compound & system & theory & remark & switching barrier [meV per formula unit] & energy of the reversed state relative to the start, with the dopants left in place [meV per formula unit] & spontaneous polarization (half the charge switched along c) [μC/cm²] \\
\hline
substoichiometric polar Pca2_1 ZrO₂ with uncompensated oxygen vacancies occupying 1.56% of the O sublattice & (001) film at 0% biaxial strain (Zr₃₂O₆₃ cell), uniform switching through the Pbcm phase, oxygen moving across the cation layers & PBEsol & not checked against measurements & 126.0 & 0.1 & 65.3 \\